Calculated properties

FeNiSb6 (iron nickel antimonide) (space group C2/m, #12), neutral native Sb interstitial, 32 atoms per supercell, pure elements as reference | hybrid DFT (HSE06) (remark: doubtful: it includes the strain energy of another functional's geometry) | defect formation enthalpy ΔHf: 1.6 eV